First-principles data

At the RPBE//rev-vdW-DF2 level, the dissociation of Ta(NH2)Cl5* into Ta(NH)Cl5* and H* on N-terminated ε-TaN(10-11) (remark: this method puts whole depositions too far uphill) shows a reaction energy (each species adsorbed separately) of -1.44 eV.

According to RPBE//rev-vdW-DF2, the bond-breaking step NH3* → NH2* + H* on chlorine-precovered molybdenum (110), 8.9 Cl nm⁻² (cell cross-section 1.12 nm^2) (remark: not checked against measurements; the layer rearranges into a higher form than its reference, and a lower one may exist) has a reaction energy (each species adsorbed separately) of 0.26 eV.

At the RPBE//r2SCAN+rVV10 level, the reaction O-AlMe2* + NH2 → O-AlMe(CH2)* + NH3 (hydrogen abstraction by a radical; following O-H* + AlMe3 → O-AlMe2* + CH4; the grafted Al is bonded to one O and one OH of the surface) on low-cristobalite SiO2(101) carrying 4.9 single (Q³) SiOH groups per 100 Å² (slab area 1.63 nm² per cell) (remark: not checked against measurements) shows a reaction energy (from the separated reactants to the separated products) of -0.48 eV, a reaction energy (from the separated reactants to the adsorbed products, before desorption) of -0.58 eV and a desorption energy of the gaseous product of 0.10 eV.

At the rev-vdW-DF2 level, CHCC* → CH* + C2* on Ru(0001) (remark: not checked against measurements) shows a reaction energy (each species adsorbed separately) of -0.22 eV.

According to r2SCAN+rVV10, the etch step (*Si)SiBr3 + Br(g) → *Si• + SiBr4(g) (Br• breaking the last Si-Si back bond) on Si(111), with one H on each top Si atom (1.15 nm² cell) (remark: not checked against measurements; its electronic state is in doubt; without the halogen atom's spin-orbit coupling) has a reaction energy (from the separated reactants to the adsorbed products, before desorption) of -1.31 eV.

According to rev-vdW-DF2, cleavage of fluorine from surface-bound SiF2N(CH3)2, with SiFN(CH3)2 and F both staying adsorbed, on TaSi2(10-12) terminated by silicon (remark: not checked against measurements) has a reaction energy (each species adsorbed separately) of 0.55 eV.

According to RPBE//rev-vdW-DF2, the elementary step CH3O* + * → CH3* + O* on Rh(111) (remark: not checked against measurements) has a reaction energy (each species adsorbed separately) of -0.11 eV.

At the HSE06-D3(BJ)//r2SCAN+rVV10 level, the reaction O-H* + O-Hf(NEtMe)3* → (O)2Hf(NEtMe)2* + HNEtMe (later ligand exchange; following O-H* + Hf(NEtMe)4 → O-Hf(NEtMe)3* + HNEtMe; the grafted Hf is bonded to two O and one OH of the surface) on hydroxylated (001) surface of monoclinic HfO2, bearing 7.6 bridging OH groups per square nanometre (periodic surface cell, 1.06 nm²) (remark: not checked against measurements) shows a reaction energy (to the separated products) of 0.44 eV, a reaction energy (to the separated products, at the best site found) of 0.35 eV, a reaction energy (to the adsorbed products, before desorption) of -0.80 eV and a desorption energy of the gaseous product of 1.23 eV.

At the r2SCAN+rVV10//rev-vdW-DF2 level, the reaction CH3CHCH2* → CH2CHCH2* + H* on Si-terminated IrSi(011) (axes b < a < c) (remark: not checked against measurements) shows a reaction energy (each species adsorbed separately) of -0.35 eV.

At the RPBE//rev-vdW-DF2 level, the dissociation of adsorbed C2H4 into adsorbed CH2CH and H on the Al/Ni-terminated NiAl(110) surface (remark: not checked against measurements) shows a reaction energy (each species adsorbed separately) of 0.46 eV.

According to HSE06-D3(BJ)//r2SCAN+rVV10, the reaction N-H* + HfCp(NMe2)3 → N-Hf(C5H5)(NMe2)2* + HNMe2 (HfCp(NMe2)3 = (cyclopentadienyl)tris(dimethylamido)hafnium) at a full inhibitor layer of butylamine (bound by BuNH2 → C4H11N*; 1.7 per nm²) on a-Si3N4 surface bearing 4.3 NH2 groups and 4.3 NH groups per nm² (simulation cell cross-section 1.16 nm²) (remark: not checked against measurements; its edge-sharing tetrahedra may be unusually reactive; one patch of a glass that a learned potential made; the separated products may be too high; the slab has a lower form) has a reaction energy (from the separated reactants to the separated products) of -0.71 eV.

According to rev-vdW-DF2, Me-amd* + SiI3* formation from SiI3N(C(CH3)(NCH3))(CH3)* on (110)-oriented, Ru/Si-terminated RuSi in its CsCl-type phase (Me-amd: N,N'-dimethylacetamidinate) (remark: not checked against measurements; a lower, chelated state may have been missed) has a reaction energy (each species adsorbed separately) of -1.98 eV.

At the optB88-vdW//rev-vdW-DF2 level, the decomposition of adsorbed SiHCl2 to adsorbed SiHCl and adsorbed Cl on the silicon-terminated (10-11) face of hexagonal MoSi2 (remark: not checked against measurements) shows a reaction energy (each species adsorbed separately) of -0.73 eV.

According to RPBE//rev-vdW-DF2, the reaction HfCp(NH)* → HfCpN* + H* on Hf/N-terminated HfN(100) (remark: this method puts whole depositions too far uphill; the program warned about an electronic state) has a reaction energy (each species adsorbed separately) of 0.43 eV.

At the rev-vdW-DF2//r2SCAN+rVV10 level, the reaction O-H* + O-ZnEt* → (O)2Zn* + C2H6 (later ligand exchange; following O-H* + ZnEt2 → O-ZnEt* + C2H6; the grafted Zn is bonded to two O of the surface) on amorphous InGaZnO4 with a surface OH concentration of 6.9 per nm² (periodic surface cell, 1.16 nm²) (remark: not checked against measurements; may be largely strain; one patch of a glass that a learned potential made) shows a reaction energy (to the separated products) of 1.09 eV, a reaction energy (to the adsorbed products, before desorption) of 0.82 eV and a desorption energy of the gaseous product of 0.27 eV.

According to rev-vdW-DF2, H transfer from adsorbed HCOOH to adsorbed acac, giving Hacac* + HCOO*, on Ni(111) (Hacac: acetylacetone (enol), acac: acetylacetonate) (remark: not checked against measurements) has a reaction energy (each species adsorbed separately) of -0.25 eV.

At the RPBE//r2SCAN+rVV10 level, the etch step *WF4 + *F → WF5(g) (the W is an adatom, and takes F from the terrace) on (110) surface of tungsten carrying 3.5 F per nm² on the terrace (1.13 nm^2 surface supercell) (remark: not checked against measurements; the reference surface isn't in its lowest form; the surface rearranged as it relaxed) shows a reaction energy (to the adsorbed products, before desorption) of 0.63 eV and a reaction energy (to the adsorbed product in its lowest form found) of 0.59 eV.

According to optB88-vdW//rev-vdW-DF2, the reaction cyclo[CH(SiH2)CHCHCHCH]* → cyclo[CH(SiH)CHCHCHCH]* + H* on Si-terminated C49-TiSi2(021) (axes a < c < b) (remark: not checked against measurements) has a reaction energy (each species adsorbed separately) of -0.51 eV.

At the r2SCAN+rVV10//rev-vdW-DF2 level, the reaction BN(C(CH3)(NCH(CH3)2))(CH(CH3)2)* → iPr-amd* + B* on Co(0001) (iPr-amd: N,N'-diisopropylacetamidinate) (remark: not checked against measurements) shows a reaction energy (each species adsorbed separately) of 1.42 eV.

At the HSE06-D3(BJ)//r2SCAN+rVV10 level, the reaction OH* + aniline → NHPh* + H2O (surface group's replacement) on OH-terminated α-Al2O3(0001) with a bridging-OH coverage of 15.3 per nm² (periodic surface cell, 1.37 nm²) (remark: not checked against measurements; the product isn't quite the equation's) shows a reaction energy (from the separated reactants to the separated products) of 2.58 eV, a reaction energy (from the separated reactants to the adsorbed products, before desorption) of 1.41 eV and a desorption energy of the gaseous product of 1.18 eV.

At the r2SCAN+rVV10//rev-vdW-DF2 level, SiCl2N(C(CH3)(NCH(CH3)2))(CH(CH3)2)* → SiClN(C(CH3)(NCH(CH3)2))(CH(CH3)2)* + Cl* on the Ni-terminated δ-Ni2Si(100) surface (axes b < a < c) (remark: not checked against measurements) shows a reaction energy (each species adsorbed separately) of -0.60 eV.

At the rev-vdW-DF2 level, cleavage of chlorine from surface-bound Al(CH3)2Cl, with Al(CH3)2 and Cl both staying adsorbed, on Al3Ti(110) terminated by aluminum (remark: this method puts whole depositions too far uphill; an adsorbate has partly split) shows a reaction energy (each species adsorbed separately) of -0.05 eV.

At the optB88-vdW//rev-vdW-DF2 level, the dissociation of adsorbed AlCl3F into adsorbed AlCl3 and F on the Al/Ir-terminated IrAl(110) surface (remark: this method puts whole depositions too far uphill) shows a reaction energy (each species adsorbed separately) of 0.28 eV.

According to r2SCAN+rVV10//rev-vdW-DF2, CO_ad → Cad + O_ad on Al/Rh-terminated RhAl(110) (remark: not checked against measurements) has a reaction energy (each species adsorbed separately) of 1.41 eV.